Relaxed structures from a DFT study of Mo((CH3)3CN)2(N(CH3)2)2 adsorbed on Mo(321) precovered with 3.0 N(CH3)2 per nm²

They can include metastable forms and reference structures, such as a clean host or a free molecule. Learned potentials proposed many of the starting structures, and made any amorphous part.

A slab (C22H60Mo100N9), relaxed in rev-vdW-DF2 with the first 45 atoms held:
191
Lattice="13.6343 0 0 -5.9991 12.2436 0 0 0 30" pbc="T T F"
Mo 0 0 6
Mo 2.363 1.36 6
Mo 4.727 2.721 6
Mo 7.09 4.081 6
Mo 9.453 5.442 6
Mo -1.818 6.802 6
Mo 0.545 8.162 6
Mo 2.909 9.523 6
Mo 5.272 10.883 6
Mo 9.271 0.291 6.841
Mo 11.635 1.652 6.841
Mo 0.364 3.012 6.841
Mo 2.727 4.373 6.841
Mo 5.09 5.733 6.841
Mo 7.453 7.093 6.841
Mo -3.818 8.454 6.841
Mo -1.454 9.814 6.841
Mo 0.909 11.175 6.841
Mo 4.908 0.583 7.683
Mo 7.272 1.943 7.683
Mo 9.635 3.304 7.683
Mo -1.636 4.664 7.683
Mo 0.727 6.025 7.683
Mo 3.09 7.385 7.683
Mo 5.454 8.745 7.683
Mo 7.817 10.106 7.683
Mo -3.454 11.466 7.683
Mo 0.545 0.875 8.525
Mo 2.909 2.235 8.525
Mo 5.272 3.595 8.525
Mo 7.635 4.956 8.525
Mo 9.998 6.316 8.525
Mo -1.272 7.677 8.525
Mo 1.091 9.037 8.525
Mo 3.454 10.397 8.525
Mo 5.817 11.758 8.525
Mo 9.817 1.166 9.366
Mo 12.18 2.526 9.366
Mo 0.909 3.887 9.366
Mo 3.272 5.247 9.366
Mo 5.636 6.608 9.366
Mo 7.999 7.968 9.366
Mo -3.272 9.328 9.366
Mo -0.909 10.689 9.366
Mo 1.454 12.049 9.366
Mo 3.083 0.121 10.205
Mo 5.449 1.482 10.209
Mo 7.815 2.838 10.229
Mo 10.172 4.202 10.232
Mo -1.105 5.559 10.206
Mo 1.269 6.914 10.223
Mo 3.633 8.279 10.22
Mo 6.01 9.632 10.213
Mo -5.267 10.993 10.224
Mo 12.395 0.419 11.048
Mo 1.661 9.935 11.044
Mo 1.129 1.784 11.055
Mo 3.482 3.156 11.055
Mo 5.857 4.497 11.066
Mo 8.201 5.854 11.088
Mo -3.068 7.23 11.089
Mo -0.721 8.571 11.083
Mo 4.034 11.297 11.061
Mo -0.913 3.412 11.837
Mo -0.383 11.563 11.806
Mo 7.971 0.682 11.875
Mo 10.33 2.043 11.915
Mo 1.417 4.782 11.868
Mo 3.821 6.137 11.925
Mo 6.165 7.473 11.859
Mo 8.562 8.842 11.92
Mo -2.741 10.226 11.928
Mo 10.785 4.992 12.742
Mo 3.652 0.97 12.757
Mo 6.034 2.32 12.762
Mo 8.363 3.67 12.806
Mo -0.538 6.41 12.77
Mo 1.844 7.794 12.767
Mo 4.218 9.142 12.753
Mo 6.596 10.456 12.761
Mo -4.72 11.821 12.763
Mo 12.855 1.265 13.415
Mo 1.619 2.653 13.438
Mo 3.925 4.006 13.428
Mo -0.221 9.461 13.442
Mo 2.131 10.811 13.433
Mo 4.483 12.132 13.436
Mo 8.678 6.779 13.493
Mo 6.357 5.355 13.584
Mo -2.503 8.033 13.618
Mo 6.169 0.195 14.26
Mo 10.956 2.836 14.278
Mo 4.455 6.97 14.299
Mo 6.79 8.453 14.346
Mo -2.164 11.188 14.271
Mo 8.52 1.491 14.431
Mo -0.317 4.228 14.361
Mo 1.875 5.816 14.404
Mo -4.547 9.839 14.495
H 0.925 0.319 15.534
H 10.423 5.235 15.457
H 3.3 8.62 15.542
H 6.412 11.269 15.585
H 4.299 3.847 15.666
N 5.594 5.579 15.662
H 9.334 6.657 15.68
N -2.199 7.066 15.749
H 6.279 2.871 15.919
N 7.088 0.94 16.024
N 9.826 2.221 16.018
C 10.309 6.182 16.009
N -3.421 11.287 15.972
N 7.548 9.543 16.067
H 2.341 1.127 16.244
H 8.541 3.884 16.247
N 1.513 6.697 16.207
H 7.217 6.791 16.22
C 1.731 0.203 16.275
H 11.193 0.629 16.308
C 4.664 4.663 16.334
H -3.142 8.865 16.345
H 2.164 3.94 16.391
Mo -0.327 6.076 16.391
H 0.997 9.333 16.408
N 0.05 4.024 16.503
H 4.221 7.34 16.508
C 3.476 8.161 16.541
C 6.641 10.638 16.457
H 5.144 1.66 16.576
C 6.206 1.984 16.558
H -1.386 8.806 16.581
H 3.773 5.185 16.718
C 6.508 6.091 16.684
C -2.303 8.211 16.65
H 2.031 11.413 16.669
C 10.415 1.167 16.866
C 9.129 3.192 16.869
H 11.679 3.512 16.875
H 5.687 10.238 16.855
H -1.603 10.621 16.889
H -0.787 2.163 16.987
C 1.322 12.162 17.044
C 1.359 3.665 17.079
H 10.19 5.97 17.089
C 2.166 7.655 17.138
H 8.625 8.043 17.143
C -2.547 11.12 17.15
H 9.662 0.439 17.198
H 1.393 2.577 17.246
C -0.951 3.231 17.209
H 5.149 4.16 17.191
H 7.097 5.275 17.15
H 3.931 8.943 17.17
H 1.283 0.11 17.285
C 7.995 8.92 17.323
H 7.094 11.263 17.25
H 0.384 11.641 17.314
C 1.249 8.858 17.373
H 9.843 3.782 17.473
H 5.97 6.615 17.502
H 6.484 2.249 17.598
H 8.455 2.684 17.579
H -2.281 12.114 17.553
H -2.459 7.899 17.7
H 10.868 1.602 17.776
H 0.326 8.54 17.877
H 7.13 8.605 17.937
H 8.575 9.647 17.922
H 7.72 0.368 17.977
H 1.518 4.17 18.049
H 1.751 9.601 18.013
H -3.03 10.544 17.965
N -0.766 6.161 18.141
H -0.885 3.38 18.301
H 3.166 6.143 18.372
C 2.47 6.986 18.486
H 1.542 6.617 18.93
H 10.91 4.606 19.246
H 10.359 6.303 19.241
H 2.928 7.716 19.174
C -1.119 6.062 19.549
C -2.579 5.591 19.71
H -1.616 8.195 19.669
H -0.331 4.054 19.988
H 0.058 7.816 20.148
H 0.85 5.359 20.243
C -0.982 7.463 20.19
C -0.21 5.089 20.333
H 10.796 5.513 20.777
H -1.293 7.426 21.245
H -0.479 5.121 21.4

A slab (C22H60Mo100N9), relaxed in rev-vdW-DF2 with the first 45 atoms held:
191
Lattice="13.6343 0 0 -5.9991 12.2436 0 0 0 30" pbc="T T F"
Mo 0 0 6
Mo 2.363 1.36 6
Mo 4.727 2.721 6
Mo 7.09 4.081 6
Mo 9.453 5.442 6
Mo -1.818 6.802 6
Mo 0.545 8.162 6
Mo 2.909 9.523 6
Mo 5.272 10.883 6
Mo 9.271 0.291 6.841
Mo 11.635 1.652 6.841
Mo 0.364 3.012 6.841
Mo 2.727 4.373 6.841
Mo 5.09 5.733 6.841
Mo 7.453 7.093 6.841
Mo -3.818 8.454 6.841
Mo -1.454 9.814 6.841
Mo 0.909 11.175 6.841
Mo 4.908 0.583 7.683
Mo 7.272 1.943 7.683
Mo 9.635 3.304 7.683
Mo -1.636 4.664 7.683
Mo 0.727 6.025 7.683
Mo 3.09 7.385 7.683
Mo 5.454 8.745 7.683
Mo 7.817 10.106 7.683
Mo -3.454 11.466 7.683
Mo 0.545 0.875 8.525
Mo 2.909 2.235 8.525
Mo 5.272 3.595 8.525
Mo 7.635 4.956 8.525
Mo 9.998 6.316 8.525
Mo -1.272 7.677 8.525
Mo 1.091 9.037 8.525
Mo 3.454 10.397 8.525
Mo 5.817 11.758 8.525
Mo 9.817 1.166 9.366
Mo 12.18 2.526 9.366
Mo 0.909 3.887 9.366
Mo 3.272 5.247 9.366
Mo 5.636 6.608 9.366
Mo 7.999 7.968 9.366
Mo -3.272 9.328 9.366
Mo -0.909 10.689 9.366
Mo 1.454 12.049 9.366
Mo 3.1 0.114 10.219
Mo 5.441 1.463 10.235
Mo 7.819 2.838 10.226
Mo 10.174 4.195 10.217
Mo -1.085 5.549 10.213
Mo 1.259 6.917 10.206
Mo 3.629 8.287 10.195
Mo 6.002 9.645 10.223
Mo -5.265 11.007 10.231
Mo 12.388 0.429 11.072
Mo 1.128 1.789 11.086
Mo 3.471 3.119 11.075
Mo 5.851 4.487 11.053
Mo 8.201 5.864 11.059
Mo -3.058 7.22 11.056
Mo -0.688 8.577 11.059
Mo 1.647 9.932 11.074
Mo 4.032 11.308 11.059
Mo 3.797 6.138 11.803
Mo 8.019 0.698 11.865
Mo 10.346 2.062 11.881
Mo -0.916 3.404 11.895
Mo 1.437 4.777 11.911
Mo 6.148 7.492 11.871
Mo 8.512 8.853 11.909
Mo -2.689 10.235 11.893
Mo -0.373 11.583 11.918
Mo 10.761 5.032 12.742
Mo -4.699 11.829 12.742
Mo 6.089 2.31 12.771
Mo 8.393 3.692 12.782
Mo -0.518 6.384 12.783
Mo 1.859 7.767 12.768
Mo 4.226 9.119 12.765
Mo 6.553 10.468 12.781
Mo 3.611 1.008 12.906
Mo 3.983 4.061 13.404
Mo 6.323 5.395 13.429
Mo -2.607 8.043 13.404
Mo 2.151 10.788 13.434
Mo 12.853 1.312 13.473
Mo 8.642 6.716 13.466
Mo 4.518 12.186 13.478
Mo 1.571 2.633 13.584
Mo -0.214 9.349 13.612
Mo 6.272 0.169 14.183
Mo 2.088 5.638 14.269
Mo 4.353 7.016 14.285
Mo -4.527 9.697 14.263
Mo -2.143 10.895 14.319
Mo 8.697 1.496 14.436
Mo 10.863 3.002 14.385
Mo -0.3 4.387 14.385
Mo 6.692 8.358 14.458
N 2.94 1.69 15.003
H 4.535 3.187 15.256
H 9.711 6.061 15.449
H 1.494 0.22 15.48
H 8.43 4.818 15.738
H -2.675 8.151 15.739
N -1.028 9.539 15.697
H 6.88 11.348 15.746
C 3.973 2.376 15.783
C 2.381 0.694 15.917
N 0.984 5.23 16.04
H 0.388 7.254 16.006
N 7.841 9.461 15.976
H 4.766 1.653 16.06
C 9.368 5.232 16.131
H -1.699 5.653 16.085
N 5.31 7.702 16.061
H 4.294 9.547 16.13
N 10.415 4.207 16.181
H 0.703 10.609 16.206
H -2.852 12.136 16.167
C -1.945 8.649 16.416
H 2.579 11.033 16.385
N 8.487 0.913 16.547
H 6.36 5.912 16.482
C 7.292 10.703 16.537
H 6.442 0.273 16.56
H 1.535 3.267 16.578
H 4.146 11.846 16.603
H 3.567 2.812 16.714
C 0.721 6.496 16.729
C -0.071 10.01 16.7
C -2.025 4.824 16.753
H 8.743 7.706 16.758
C 4.495 8.688 16.782
H 2.113 1.138 16.899
H 6.72 2.011 16.887
H -1.229 4.072 16.865
C 3.091 11.858 16.909
C 1.431 4.258 17.037
C 5.647 6.596 16.965
H -1.405 7.861 16.969
C 7.116 1.006 17.06
H 9.206 5.659 17.137
H 3.523 8.254 17.097
C 8.32 8.656 17.105
H 8.093 11.251 17.068
Mo 9.683 2.529 17.229
H 4.741 6.016 17.235
H 1.642 6.865 17.225
H -2.54 9.22 17.154
H 0.44 9.165 17.203
H 6.494 10.49 17.273
H 2.399 4.559 17.489
H -0.041 6.371 17.524
H -0.569 10.616 17.487
H 5.014 9.032 17.7
H 9.096 9.204 17.673
H -2.224 5.262 17.754
H 7.497 8.444 17.811
H 0.699 4.186 17.867
H 6.09 6.968 17.91
N 11.121 1.87 18.023
H 6.152 4.229 18.007
H 3.028 11.69 18.003
H 7.072 0.777 18.144
H 0.134 2.008 18.242
H 13.306 0.298 18.378
N 8.573 3.253 18.408
C -0.329 1.261 18.9
H 7.997 5.877 18.908
H 5.858 2.747 18.952
C 6.251 3.773 19.001
C 11.869 1.671 19.254
H -1.213 3.765 19.517
C 7.725 3.776 19.454
H 5.164 11.865 19.472
H 5.63 4.34 19.712
H 0.282 1.167 19.812
C 8.166 5.218 19.771
H 9.236 5.245 20.026
C 11.193 0.55 20.061
C 11.894 2.974 20.07
H 10.162 0.832 20.321
H 10.871 3.318 20.271
H 7.623 1.859 20.485
H 7.59 5.611 20.623
C 7.866 2.907 20.717
H 11.752 0.355 20.99
H -1.22 2.817 21.028
H 8.89 2.946 21.11
H 7.178 3.258 21.502

A slab (C22H60Mo100N9), relaxed in rev-vdW-DF2 with the first 45 atoms held:
191
Lattice="13.6343 0 0 -5.9991 12.2436 0 0 0 30" pbc="T T F"
Mo 0 0 6
Mo 2.363 1.36 6
Mo 4.727 2.721 6
Mo 7.09 4.081 6
Mo 9.453 5.442 6
Mo -1.818 6.802 6
Mo 0.545 8.162 6
Mo 2.909 9.523 6
Mo 5.272 10.883 6
Mo 9.271 0.291 6.841
Mo 11.635 1.652 6.841
Mo 0.364 3.012 6.841
Mo 2.727 4.373 6.841
Mo 5.09 5.733 6.841
Mo 7.453 7.093 6.841
Mo -3.818 8.454 6.841
Mo -1.454 9.814 6.841
Mo 0.909 11.175 6.841
Mo 4.908 0.583 7.683
Mo 7.272 1.943 7.683
Mo 9.635 3.304 7.683
Mo -1.636 4.664 7.683
Mo 0.727 6.025 7.683
Mo 3.09 7.385 7.683
Mo 5.454 8.745 7.683
Mo 7.817 10.106 7.683
Mo -3.454 11.466 7.683
Mo 0.545 0.875 8.525
Mo 2.909 2.235 8.525
Mo 5.272 3.595 8.525
Mo 7.635 4.956 8.525
Mo 9.998 6.316 8.525
Mo -1.272 7.677 8.525
Mo 1.091 9.037 8.525
Mo 3.454 10.397 8.525
Mo 5.817 11.758 8.525
Mo 9.817 1.166 9.366
Mo 12.18 2.526 9.366
Mo 0.909 3.887 9.366
Mo 3.272 5.247 9.366
Mo 5.636 6.608 9.366
Mo 7.999 7.968 9.366
Mo -3.272 9.328 9.366
Mo -0.909 10.689 9.366
Mo 1.454 12.049 9.366
Mo 3.1 0.105 10.174
Mo 5.459 1.475 10.238
Mo 7.817 2.842 10.231
Mo 10.193 4.187 10.221
Mo -1.113 5.545 10.236
Mo 1.257 6.918 10.202
Mo 3.62 8.273 10.21
Mo 5.994 9.639 10.215
Mo -5.276 10.999 10.219
Mo 12.398 0.426 11.05
Mo 1.135 1.774 11.043
Mo 4.027 11.316 11.042
Mo 3.47 3.149 11.053
Mo 5.817 4.5 11.08
Mo 8.211 5.855 11.083
Mo -3.084 7.207 11.064
Mo -0.697 8.577 11.052
Mo 1.663 9.954 11.066
Mo -2.729 10.227 11.834
Mo 7.978 0.685 11.939
Mo 10.385 2.072 11.869
Mo -0.898 3.41 11.915
Mo 1.485 4.774 11.863
Mo 3.773 6.122 11.864
Mo 6.153 7.49 11.88
Mo 8.503 8.84 11.915
Mo -0.398 11.574 11.927
Mo 3.658 0.972 12.738
Mo 8.427 3.663 12.735
Mo -0.5 6.396 12.733
Mo 4.174 9.126 12.734
Mo -4.69 11.794 12.711
Mo 6.028 2.322 12.784
Mo 1.815 7.737 12.774
Mo 6.536 10.454 12.766
Mo 10.721 5.04 12.942
Mo 12.866 1.233 13.445
Mo -2.569 8.133 13.394
Mo 2.15 10.79 13.437
Mo 4.536 12.149 13.433
Mo 6.36 5.441 13.462
Mo 8.663 6.731 13.539
Mo -0.222 9.482 13.463
Mo 1.682 2.589 13.557
Mo 3.929 4.098 13.618
Mo -0.272 4.247 14.191
Mo 8.642 1.508 14.318
Mo 4.316 7.119 14.297
Mo -4.562 9.711 14.27
Mo 6.619 8.438 14.439
Mo -2.184 10.993 14.374
Mo 11.054 2.782 14.51
Mo 1.927 5.869 14.49
Mo 6.146 0.314 14.603
N 10.026 5.856 14.983
Mo 4.031 1.767 15.105
H 6.749 3.531 15.085
H 8.723 4.248 15.424
H -2.421 7.657 15.403
H -4.484 12.081 15.44
H 6.183 5.259 15.51
H 0.787 8.418 15.512
H -1.572 6.106 15.647
H 4.192 10.162 15.578
H 0.032 0.805 15.662
N 1.852 1.908 15.657
N 4.735 3.682 15.725
C 6.108 4.137 15.746
C -2.567 6.585 15.721
N 7.476 1.096 15.881
C 1.104 0.71 15.973
C 9.245 5.06 15.951
N 5.003 8.234 15.992
N 7.854 9.304 16.021
N -1.549 12.146 15.978
H -2.344 9.625 16.134
H 6.694 11.066 16.084
H 0.182 3.02 16.279
H 1.737 3.915 16.252
N 1.335 6.539 16.343
H 3.085 9.063 16.444
C 4.139 9.378 16.35
H 11.424 0.496 16.484
N 11.565 2.605 16.493
C 1.275 2.953 16.484
H 8.493 5.678 16.477
H 9.123 7.694 16.501
C 0.721 7.858 16.461
H 9.891 4.611 16.713
H -3.78 10.611 16.677
H 6.554 4.105 16.756
H 3.543 5.07 16.824
H -2.827 6.694 16.794
H -0.344 7.781 16.763
C 7.179 10.364 16.774
C -2.774 10.27 16.947
C 4.088 4.124 16.972
H -1.613 4.615 17.026
H 5.757 6.53 17.033
C 8.366 8.316 16.979
H -0.019 10.277 17.034
H 1.092 0.517 17.064
H 9.527 2.401 17.058
C 11.676 1.316 17.17
C 5.122 7.408 17.203
H 1.23 8.454 17.246
C 7.703 1.237 17.339
H 4.44 9.811 17.324
C -1.834 11.426 17.281
H 3.407 12.148 17.316
H 3.396 3.363 17.353
H 7.57 7.658 17.361
H 7.899 10.91 17.414
H 1.875 11.291 17.447
H 8.123 3.366 17.549
C 11.847 3.634 17.486
H 4.126 7.061 17.537
H 6.418 9.944 17.451
H 5.544 1.092 17.589
H 12.697 1.159 17.564
H 1.378 2.742 17.575
C 8.632 2.405 17.685
C 1.312 5.991 17.696
H 4.839 4.289 17.764
H 1.737 4.991 17.773
H -2.87 9.584 17.802
C -0.578 10.756 17.85
C 2.414 12.182 17.783
H 2.884 0.853 17.884
H 8.814 8.816 17.858
H 10.997 1.269 18.042
H 5.554 7.992 18.04
C 6.4 1.526 18.099
H -0.884 3.379 18.075
H 0.27 5.947 18.079
H 6.227 2.609 18.155
H 11.02 3.73 18.221
C 3.488 0.066 18.353
H 1.871 6.652 18.391
H 0.078 11.456 18.364
H -0.868 9.98 18.577
H 8.92 2.337 18.747
H 2.537 12.147 18.879
H 4.211 0.549 19.02
H -3.178 11.695 18.98
H 6.45 1.157 19.136

A slab (C22H60Mo100N9), relaxed in rev-vdW-DF2 with the first 45 atoms held:
191
Lattice="13.6343 0 0 -5.9991 12.2436 0 0 0 30" pbc="T T F"
Mo 0 0 6
Mo 2.363 1.36 6
Mo 4.727 2.721 6
Mo 7.09 4.081 6
Mo 9.453 5.442 6
Mo -1.818 6.802 6
Mo 0.545 8.162 6
Mo 2.909 9.523 6
Mo 5.272 10.883 6
Mo 9.271 0.291 6.841
Mo 11.635 1.652 6.841
Mo 0.364 3.012 6.841
Mo 2.727 4.373 6.841
Mo 5.09 5.733 6.841
Mo 7.453 7.093 6.841
Mo -3.818 8.454 6.841
Mo -1.454 9.814 6.841
Mo 0.909 11.175 6.841
Mo 4.908 0.583 7.683
Mo 7.272 1.943 7.683
Mo 9.635 3.304 7.683
Mo -1.636 4.664 7.683
Mo 0.727 6.025 7.683
Mo 3.09 7.385 7.683
Mo 5.454 8.745 7.683
Mo 7.817 10.106 7.683
Mo -3.454 11.466 7.683
Mo 0.545 0.875 8.525
Mo 2.909 2.235 8.525
Mo 5.272 3.595 8.525
Mo 7.635 4.956 8.525
Mo 9.998 6.316 8.525
Mo -1.272 7.677 8.525
Mo 1.091 9.037 8.525
Mo 3.454 10.397 8.525
Mo 5.817 11.758 8.525
Mo 9.817 1.166 9.366
Mo 12.18 2.526 9.366
Mo 0.909 3.887 9.366
Mo 3.272 5.247 9.366
Mo 5.636 6.608 9.366
Mo 7.999 7.968 9.366
Mo -3.272 9.328 9.366
Mo -0.909 10.689 9.366
Mo 1.454 12.049 9.366
Mo 3.089 0.118 10.223
Mo 5.445 1.478 10.223
Mo 7.813 2.837 10.221
Mo 10.172 4.197 10.217
Mo -1.095 5.562 10.217
Mo 1.272 6.912 10.232
Mo 3.625 8.279 10.224
Mo 5.998 9.633 10.213
Mo -5.274 11 10.22
Mo 12.393 0.411 11.065
Mo 1.121 1.775 11.069
Mo 3.479 3.147 11.081
Mo 5.841 4.494 11.069
Mo 8.213 5.861 11.069
Mo -3.062 7.215 11.066
Mo -0.694 8.581 11.076
Mo 1.662 9.935 11.068
Mo 4.028 11.302 11.067
Mo 7.982 0.685 11.85
Mo -0.93 3.402 11.832
Mo 6.168 7.49 11.837
Mo 10.345 2.058 11.91
Mo 1.417 4.768 11.898
Mo 3.797 6.135 11.924
Mo 8.539 8.859 11.907
Mo -2.742 10.214 11.857
Mo -0.378 11.584 11.911
Mo 3.651 0.956 12.783
Mo 6.036 2.304 12.787
Mo 8.374 3.67 12.779
Mo 10.766 5.02 12.783
Mo -0.51 6.379 12.79
Mo 1.833 7.729 12.813
Mo 4.219 9.101 12.778
Mo 6.564 10.473 12.762
Mo -4.68 11.825 12.793
Mo 12.856 1.283 13.447
Mo 6.325 5.363 13.45
Mo 4.497 12.129 13.448
Mo 1.586 2.651 13.463
Mo 3.924 4 13.475
Mo 8.678 6.701 13.457
Mo -2.591 8.086 13.463
Mo -0.235 9.418 13.46
Mo 2.137 10.799 13.455
Mo 6.241 0.184 14.304
Mo 8.537 1.535 14.328
Mo 10.948 2.878 14.299
Mo -0.37 4.261 14.319
Mo 4.444 6.993 14.29
Mo 6.737 8.363 14.308
Mo -4.474 9.704 14.32
Mo -2.169 11.066 14.345
Mo 1.998 5.637 14.481
H 6.908 11.158 15.912
H 3.885 1.476 16.026
N 9.704 2.341 15.987
H 8.583 4.146 16.018
N 3.288 6.577 16.018
H -0.486 6.888 16.044
H 2.186 8.391 16.035
N 7.832 9.25 15.963
N -1.001 11.915 15.993
N 0.585 5.051 16.055
H 10.78 0.564 16.436
H 0.148 10.179 16.42
H 4.319 4.781 16.514
H 8.795 7.43 16.502
H 1.693 3.316 16.582
C 7.159 10.375 16.64
C 4.34 0.767 16.732
C 9.037 3.432 16.72
C -0.262 6.056 16.728
C 2.769 7.763 16.724
C 10.272 1.388 16.958
C 0.978 4.02 17.032
C 3.988 5.717 16.99
C 8.209 8.237 16.969
C -0.372 10.988 16.955
H -1.221 5.609 17.057
H 3.604 8.37 17.127
H 6.225 10.041 17.134
H 3.552 0.376 17.404
H 5.08 1.311 17.352
H 8.247 3.032 17.384
H 0.096 3.445 17.377
H 9.768 3.974 17.352
H 4.883 6.234 17.389
H 7.308 7.792 17.435
H 7.823 10.803 17.416
H 9.478 0.961 17.602
H 11.008 1.893 17.615
H 0.248 6.451 17.627
H 2.129 7.464 17.576
H -1.126 10.539 17.624
H 0.369 11.524 17.581
H 3.334 5.474 17.847
H 8.806 8.688 17.781
H 1.443 4.484 17.922
H -2.462 8.305 18.036
H -3.415 10.517 18.332
H 7.946 5.558 18.436
H 6.776 4.371 19.08
C -2.403 8.189 19.139
H 5.717 8.771 19.106
C 7.266 5.339 19.272
H 6.496 6.122 19.305
H -2.529 7.126 19.384
H -1.382 8.498 19.446
C -3.342 10.392 19.434
H 6.495 11.206 19.424
H -2.379 10.841 19.75
H 9.85 4.435 19.752
N -3.419 8.99 19.801
H -4.156 10.962 19.9
H 4.242 9.163 20.035
C 5.284 8.815 20.116
H 8.686 3.228 20.366
C 6.072 11.188 20.439
H 5.037 11.562 20.392
H 5.281 7.798 20.535
C 9.13 4.218 20.554
C 8.038 5.303 20.601
N 8.681 6.579 20.817
C 6.105 9.758 21.01
Mo 8.92 8.299 21.133
N 7.479 9.319 21.067
H 6.661 11.866 21.073
H 9.675 4.182 21.508
H 6.585 4.046 21.638
C 7.071 5.026 21.765
H 6.294 5.803 21.806
C 5.533 9.751 22.439
H 4.486 10.089 22.437
H 7.613 5.029 22.722
H 5.577 8.736 22.861
H 10.44 6.492 23.008
N -4.026 8.428 22.981
H 6.114 10.421 23.089
H -4.783 10.366 23.31
C -3.299 7.368 23.659
C -4.213 9.589 23.833
H -2.286 7.704 23.955
H -3.24 10.02 24.14
H 9.809 7.059 24.584
H 8.876 9.316 24.759

A slab (C22H60Mo100N9), relaxed in rev-vdW-DF2 with the first 45 atoms held:
191
Lattice="13.6343 0 0 -5.9991 12.2436 0 0 0 30" pbc="T T F"
Mo 0 0 6
Mo 2.363 1.36 6
Mo 4.727 2.721 6
Mo 7.09 4.081 6
Mo 9.453 5.442 6
Mo -1.818 6.802 6
Mo 0.545 8.162 6
Mo 2.909 9.523 6
Mo 5.272 10.883 6
Mo 9.271 0.291 6.841
Mo 11.635 1.652 6.841
Mo 0.364 3.012 6.841
Mo 2.727 4.373 6.841
Mo 5.09 5.733 6.841
Mo 7.453 7.093 6.841
Mo -3.818 8.454 6.841
Mo -1.454 9.814 6.841
Mo 0.909 11.175 6.841
Mo 4.908 0.583 7.683
Mo 7.272 1.943 7.683
Mo 9.635 3.304 7.683
Mo -1.636 4.664 7.683
Mo 0.727 6.025 7.683
Mo 3.09 7.385 7.683
Mo 5.454 8.745 7.683
Mo 7.817 10.106 7.683
Mo -3.454 11.466 7.683
Mo 0.545 0.875 8.525
Mo 2.909 2.235 8.525
Mo 5.272 3.595 8.525
Mo 7.635 4.956 8.525
Mo 9.998 6.316 8.525
Mo -1.272 7.677 8.525
Mo 1.091 9.037 8.525
Mo 3.454 10.397 8.525
Mo 5.817 11.758 8.525
Mo 9.817 1.166 9.366
Mo 12.18 2.526 9.366
Mo 0.909 3.887 9.366
Mo 3.272 5.247 9.366
Mo 5.636 6.608 9.366
Mo 7.999 7.968 9.366
Mo -3.272 9.328 9.366
Mo -0.909 10.689 9.366
Mo 1.454 12.049 9.366
Mo 3.102 0.118 10.205
Mo 5.458 1.469 10.218
Mo 7.813 2.841 10.209
Mo 10.181 4.2 10.212
Mo -1.088 5.557 10.229
Mo 1.281 6.91 10.214
Mo 3.627 8.281 10.222
Mo 6 9.638 10.213
Mo -5.269 10.996 10.209
Mo 12.384 0.416 11.032
Mo 5.832 4.497 11.031
Mo 1.126 1.777 11.055
Mo 3.478 3.139 11.054
Mo 8.191 5.873 11.091
Mo -3.086 7.228 11.083
Mo -0.696 8.566 11.058
Mo 1.635 9.936 11.076
Mo 4.007 11.295 11.07
Mo 10.332 2.045 11.849
Mo 7.977 0.71 11.924
Mo -0.895 3.402 11.912
Mo 1.438 4.77 11.905
Mo 3.831 6.141 11.897
Mo 6.185 7.504 11.869
Mo 8.534 8.875 11.91
Mo -2.679 10.207 11.862
Mo -0.359 11.588 11.923
Mo 6.053 2.393 12.745
Mo 8.39 3.682 12.712
Mo 10.744 5.039 12.733
Mo -0.56 6.396 12.731
Mo -4.665 11.838 12.725
Mo 3.66 0.969 12.762
Mo 1.844 7.75 12.759
Mo 4.197 9.128 12.759
Mo 6.533 10.494 12.77
Mo 12.83 1.255 13.404
Mo 3.998 4.009 13.433
Mo -2.607 8.127 13.446
Mo 4.5 12.158 13.443
Mo 1.655 2.636 13.537
Mo 6.379 5.351 13.536
Mo 8.644 6.744 13.595
Mo 2.1 10.748 13.563
Mo -0.165 9.385 13.65
Mo 10.848 2.976 14.301
Mo 1.951 5.673 14.318
Mo 4.408 6.937 14.255
Mo 6.706 8.502 14.321
Mo -4.51 9.803 14.254
Mo -2.171 11.102 14.344
Mo 6.098 0.402 14.393
Mo 8.553 1.406 14.365
Mo -0.335 4.075 14.365
H 9.7 6.111 15.206
N 7.535 5.84 15.355
H 12.751 1.279 15.54
H 3.741 3.651 15.501
H 9.148 4.452 15.531
H 0.732 0.471 15.56
N 0.821 2.618 15.586
H -1.863 6.026 15.647
H 0.304 6.725 15.604
C 8.872 5.495 15.753
H 1.719 7.851 15.774
N -0.134 8.808 15.83
C 0.179 1.346 15.929
N 3.546 5.764 15.93
Mo 0.925 10.777 15.923
H 6.507 11.05 15.943
H 2.572 0.493 15.972
N -1.85 3.958 16.018
H 5.281 4.451 16
H -2.045 7.856 15.973
N 7.912 9.46 16.014
N -1 11.623 15.959
N 7.693 0.494 16.081
C 4.191 4.461 16.145
C 0.698 7.646 16.123
H 4.128 10.675 16.106
H 5.821 6.741 16.237
H 4.18 1.922 16.343
H 4.116 8.932 16.263
H 8.764 2.966 16.438
H 1.78 4.228 16.545
C -1.818 5.336 16.499
C 6.78 6.277 16.537
C -1.42 8.613 16.493
H -1.998 9.541 16.498
H 10.18 0.778 16.686
H 9.312 7.989 16.652
C 7.105 10.492 16.68
H -3.558 11.111 16.716
C 1.436 3.209 16.778
H 9.055 5.741 16.812
C 3.808 9.872 16.789
C -3.205 12.143 16.876
H 0.039 1.227 17.02
H 11.668 2.069 17
H 7.072 3.011 16.963
N 2.391 9.939 17.034
H 5.713 1.615 17.139
H -0.886 5.525 17.069
H 7.328 7.002 17.146
H 3.03 7.424 17.124
C 8.72 8.817 17.061
C -1.704 12.196 17.141
C 4.641 1.44 17.215
H 2.289 2.623 17.152
C 8.075 2.657 17.243
C 11.69 3.135 17.225
H 3.986 4.086 17.164
H 6.554 5.409 17.185
H -2.649 5.545 17.203
C 3.361 6.395 17.243
H 0.71 7.42 17.208
H 7.747 11.199 17.239
C 8.136 1.134 17.384
H 6.427 10.026 17.419
H -1.284 8.267 17.542
H -4.219 9.541 17.526
C 9.595 0.698 17.616
H 0.709 3.288 17.605
H 2.223 0.323 17.719
H 4.388 9.933 17.731
H 10.762 3.39 17.768
H 4.306 6.408 17.819
H -1.109 3.329 17.924
H 2.611 5.854 17.859
H 8.091 8.445 17.894
H 3.624 11.902 17.951
H 4.256 1.905 18.14
H 8.388 3.163 18.173
H 10.055 1.318 18.399
C 2.02 9.467 18.36
H -1.994 10.472 18.446
C -1.43 11.415 18.436
H 0.925 9.45 18.481
H 2.391 8.45 18.581
H -0.371 11.172 18.56
C 7.433 0.733 18.695
H 6.419 1.122 18.812
H 1.418 11.889 18.815
H 2.436 10.125 19.152
H -1.747 12.005 19.31
H 8.03 1.139 19.529
